Simulation summary

* anatase TiO₂ (I41/amd) with Ce/(Ce+Ti) = 3.12% (9.1×10²⁰ cm⁻³), neutral dopants in a periodic supercell, lattice constants fixed at the undoped r2SCAN values, -42m site symmetry: DFT-r2SCAN (remark: not checked against measurements) mean nearest-neighbor distance of Ce 2.160 Å, shortest nearest-neighbor distance of Ce 2.122 Å, longest nearest-neighbor distance of Ce 2.235 Å, displacement of Ce from the lattice site 0.00 Å, mean nearest-neighbor distance of the replaced atom in the undoped host 1.951 Å
* Ge_2O≡Ge• dangling bond with added NH₂, near the GeO₂/Ge(001) interface, distance from interface 1 into the Ge: 0.8 Å: DFT-r2SCAN (remark: one site in one model; the passivant also bonds to other atoms; its depth differs with its charge; this method missed its lab check) N-H bond length (charge state 0) 1.016 Å, harmonic N-H stretch wavenumber (charge state 0) 3509 cm-1, anharmonic N-H stretch wavenumber (charge state 0) 3366 cm-1, harmonic N-D stretch wavenumber (charge state 0) 2564 cm-1, anharmonic N-D stretch wavenumber (charge state 0) 2487 cm-1
* polar orthorhombic (Pca21) HfO2 with La on 6.25% of the cation sites and V on 6.25% of the cation sites, stress-free, one quasi-random Hf28La2V2O64 cell: HSE06 on r²SCAN+rVV10 geometries (remark: not checked against measurements) theoretical band gap (counting any defect levels) 3.20 eV
* adsorbate-free anatase TiO₂(101), etch step NF3(g) → F (on 1 Ti) + F (on 2 Ti) + NF (on 1 O), which frees NOF, with the surface's Ti-O and Ti-O parted (NF3 breaking its N-F bond), 1.16 nm² slab cell: transition-state theory on HSE06-D3(BJ)//r²SCAN+rVV10 (remark: not checked against measurements) log10 of the rate of crossing the barrier in s⁻¹ (from the gas at 1 Torr, per free site, 25 °C) -11.4, log10 of the rate of crossing the barrier in s⁻¹ (from the gas at 1 Torr, per free site, 250 °C) -5.8, log10 of the rate of crossing the barrier in s⁻¹ (from the gas at 1 Torr, per free site, 600 °C) -2.6, log10 of the rate constant of crossing the barrier in s⁻¹ (from the adsorbed state, 25 °C) -5.4, log10 of the rate constant of crossing the barrier in s⁻¹ (from the adsorbed state, 250 °C) 2.2, log10 of the rate constant of crossing the barrier in s⁻¹ (from the adsorbed state, 600 °C) 6.3
* fluorinated monoclinic HfO2(-111), with 18.3 F per nm², surface O atom (bonded to 2 Hf; 3.6 Å below the adsorbate-free surface's top heavy atom) beside intact adsorbed SiH(NMe2)3, coverage 0.76 per nm²: HSE06 ΔSCF on r²SCAN+rVV10 geometries (remark: its lab check passed, but had no case like this; the surface is metastable, as it has a lower form; a bond of the surface opens) core-level O 1s binding energy (from the vacuum level of the adsorbate-free surface, calibrated to one measured line) 536.91 eV, core-level O 1s binding-energy shift (relative to the substrate's own line) -1.04 eV
* diamond cubic Si in Fd3̄m, C_Si-In_Si pair, 0 charge state, S = 1/2, symmetry close to Cs: DD-PBE0 on HSE06 geometries (remark: the cell is far too small for this state) net spin on all the C atoms 0.01 electrons, net spin on all the In atoms 0.05 electrons, net spin on all the Si atoms 0.94 electrons
* cubic Y₂O₃, Zr_Y, charge 0, spin 1/2, on the Y site with 6 O at a mean 2.28 Å, about C3 symmetry, nucleus: O with 4 Y at 2.25 to 2.32 Å, 5.75 Å from the atom with the most spin, mean of 3 alike: DD-PBE0 on HSE06 geometries isotropic ¹⁷O hyperfine coupling a -2.12 MHz, axial ¹⁷O hyperfine coupling b (A∥ = a + 2b) -0.25 MHz, quadrupole coupling eQVzz/h of ¹⁷O -1.02 MHz, net spin on the atom (in its Voronoi cell) 0.002 electrons
* α-In₂Se₃-type In₂Se₂Te monolayer ordered Se-In-Te-In-Se upward, polar initial geometry, 4-coordinated metal lower and 6-coordinated metal upper, then relaxed: r²SCAN+rVV10 (remark: another form is lower than the polar one) lattice constant 4.107 Å
* a-InGaZnO (In:Ga:Zn = 1:4:1), H atom (neighbours Ga at 1.64 Å (which has 3 O), In at 2.20 Å (5 O); nearest O at 2.59 and 2.75 Å) at an O vacancy holding one H (charge 0; as H on metal; the missing O was bonded to 1 In and 2 Ga; nearest metals Ga at 1.7 Å, Ga at 1.9 Å, In at 2.4 Å, Ga at 3.4 Å and Zn at 3.5 Å): HSE06 on r²SCAN geometries (remark: not checked against measurements; a learned potential made the glass; it may ionize in a larger cell; this form is never the stable one in HSE06) isotropic ¹H hyperfine coupling 98 MHz, principal ¹H hyperfine value (smallest in size) 92.0 MHz, principal ¹H hyperfine value (middle in size) 94.0 MHz, principal ¹H hyperfine value (largest in size) 110 MHz
* uncovered monoclinic WO₃ (001), etch step CCl4(g) → CCl3 (near the surface, with no covalent bond to it) + Cl (on 1 W), where the CCl3 is held as a cation (CCl4 breaking its C-Cl bond), 1.08 nm² slab cell: r²SCAN+rVV10 (remark: not checked against measurements) adsorption energy before reaction (negative if bound) -0.56 eV, reaction energy (from the separated reactants to the product) 0.25 eV
* hydrolytic cleavage of the silicon–germanium bond of the SiGe model compound SiH₂(OH)-GeH₃ by H₃O⁺ in aqueous acid, extra explicit H2O: 3, etchant: 1 mol/L, pathway: direct, no adduct: LC-ωPBE-D3(BJ)/SMD//B3LYP-D4 (remark: this method missed its lab check; probably too high, as the hydronium must stay beside the bond) Gibbs energy of the reactant complex relative to the separated reactants (25 °C) 31.5 kJ/mol, Gibbs energy of the first transition state relative to the separated reactants (Si-O forms, Si-Ge breaks and H transfer, 25 °C) 149.2 kJ/mol, Gibbs energy of the intermediate relative to the separated reactants (with the bond broken and a new group on the center, 25 °C) 133.6 kJ/mol, Gibbs energy of the product complex relative to the separated reactants (25 °C) -43.3 kJ/mol
* amorphous InGaZnO₄ with a low mass density of 5.24 g cm⁻³, Zn atom (neighbours O at 1.90, 1.97 and 1.98 Å; H at 1.72 Å; nearest metal Ga at 3.01 Å; 1.72 Å from the defect) at an O vacancy holding two H (charge 0; as two H on metals; the missing O was bonded to 1 In, 1 Ga and 1 Zn; nearest metals Ga at 1.7 Å, Zn at 2.0 Å, In at 2.6 Å, Zn at 3.0 Å and In at 3.6 Å): HSE06 on r²SCAN geometries (remark: such values missed their lab check; a learned potential made the glass; includes a lasting rearrangement of the glass) quadrupole coupling C_Q of ⁶⁷Zn -15.7 MHz, field-gradient asymmetry η 0.44
* atomic H adsorbed on Mo(110) precovered with 10.7 CO per nm², 1.12 nm² cell: optB88-vdW//rev-vdW-DF2 (remark: the same calculation in rev-vdW-DF2 missed its lab check on clean surfaces) formation energy (against H2(g)) -0.44 eV, change in adsorption energy from the clean surface (positive if weaker) 0.23 eV
* oxygen-vacancy–sulfur complex near the interface of an amorphous SiO₂ film on amorphous InGaZnO₄, depth in a-SiO₂ = 1.6 Å, relative to interface 1: DFT-HSE06 (remark: one site in one model; this method missed its lab check) transition level above valence band of amorphous InGaZnO4 (+2/0) 0.97 eV
* CoCl₂(101̄4) surface, reaction Co* + N2H4(g) → Co(N2H4)* at a top Co atom (originally bonded to 5 Cl), 1.49 nm² slab cell: HSE06-D3(BJ)//r²SCAN+rVV10 (remark: not checked against measurements) reaction energy of the ligand's uptake -1.14 eV
* α-quartz SiO2 in P3221, B on Si's site next to S on O's site, charge 0, spin 1/2, about C1 symmetry, nucleus: O with 2 Si at 1.61 Å, 3.19 Å from the atom with the most spin: DD-PBE0 on HSE06 geometries isotropic ¹⁷O hyperfine coupling a -6.23 MHz, axial ¹⁷O hyperfine coupling b (A∥ = a + 2b) -1.67 MHz, quadrupole coupling eQVzz/h of ¹⁷O -5.63 MHz, net spin on the atom (in its Voronoi cell) 0.013 electrons
* solid [In(acac)3] complex, molecular solid, P21/c, 4 f.u. per primitive cell, assumed isostructural with the chromium analogue: r²SCAN-D4//rev-vdW-DF2 (remark: the same calculation in rev-vdW-DF2 missed its lab check on differences between like compounds; melting and decomposition are ignored; this method overstates metal-organics' vapor pressures, on average over tenfold; a very soft mode may overstate the entropy and pressure) log10 of the vapor pressure in Pa (25 °C) -1.7, log10 of the vapor pressure in Pa (75 °C) 1.5, log10 of the vapor pressure in Pa (125 °C) 3.9, log10 of the vapor pressure in Pa (175 °C) 5.7
* MoB in I41/amd, averaged over orientations, single crystal with fully diffuse surfaces: r²SCAN + spin-orbit coupling + a Boltzmann size-effect model (remark: not checked against measurements; its bulk resistivity comes from a calculation that missed its lab check) square-wire resistivity at 295 K (5 nm wide) 35.3 μΩ cm, square-wire resistivity at 295 K (10 nm wide) 24.3 μΩ cm, square-wire resistivity at 295 K (20 nm wide) 18.8 μΩ cm, square-wire resistivity at 295 K (50 nm wide) 15.7 μΩ cm
* reaction Ni(Me-amd)* → Ni* + Me-amd* on Si-terminated NiSi2(111) precovered with 5.2 Cl per nm², 1.15 nm² cell, Me-amd: N,N'-dimethylacetamidinate: r²SCAN+rVV10//rev-vdW-DF2 (remark: this method puts whole depositions too far uphill) reaction energy (each species adsorbed separately) -0.21 eV
* the aqueous cleavage of the Si-N bond of Si(NH2)F2-NHSiH3 (a cluster model of silicon nitride) by OH⁻ with N(CH3)4⁺, 3 further explicit waters, etchant at 1 mol/L, its parts already together, associative path: ωB97M-V/SMD//B3LYP-D4 (remark: this method missed its lab check; in ωB97M-V/SMD it lies below a neighboring minimum, so is no barrier from that side) Gibbs energy of the third transition state relative to the separated reactants (Si-N breaks and H transfer, 25 °C) 2.0 kJ/mol
* zinc-blende InAs in F-43m, Ga on In's site, neutral: HSE06 (partly with r²SCAN force constants) + T-matrix (remark: not checked against measurements) lowest resonant phonon-scattering frequency (sharp or broad, from the scattering phase shifts) 2.5 THz
* N on the Si site near the interface of SiO₂ on Si(001), depth 1.5 Å in Si (interface 2), 2 O + 2 Si coordination: DFT-HSE06 (remark: one site in one model; one charge is only metastable; a nearby site is lower; a lower state of another sort isn't counted; includes a wider rearrangement of the stack; its rebonding leaves an atom further out short of a bond; this method missed its lab check; includes rebonding) vertical level above valence band of Si (charge -2 to -1) 0.62 eV, relaxation energy after the vertical transition (charge -2 to -1) 3.46 eV, mass-weighted displacement ΔQ between the charge states (-1/-2) 13.8 amu^½ Å
* glassy Ga₂O₃, Ga atom (neighbours O at 1.83, 1.85, 1.86, 1.93 and 2.31 Å; nearest metal Ga at 2.94 Å; 1.93 Å from the defect) at an O vacancy (charge +2; the missing O was bonded to 3 Ga; nearest metals Ga at 1.9 Å, Ga at 2.2 Å, Ga at 2.9 Å, Ga at 3.0 Å and Ga at 3.2 Å): HSE06 on r²SCAN geometries (remark: such values missed their lab check; a learned potential made the glass; includes a lasting rearrangement of the glass) quadrupole coupling C_Q of ⁷¹Ga 19.7 MHz, field-gradient asymmetry η 0.64
* TiB₂ in P6/mmm, Ta diffusing by the vacancy mechanism, Ti-substitutional, in a pair with V_Ti, rich limits at Δμ_i = 0 or zero vacancy formation energy, whichever is reached first, without other compounds: optB86b-vdW on r²SCAN geometries (remark: the same calculation in r2SCAN missed its lab check; may not be converged with the cell's size; diffusion in real samples may be far faster) activation energy of diffusion with equilibrium vacancies (Ti-rich) 12.48 eV, activation energy of diffusion with equilibrium vacancies (B-rich) 9.19 eV